DFT results

Q: What does r2SCAN+rVV10 give for LaAgMgSe3 [Pnma]?
A: The volume is 24.1 Å3/atom.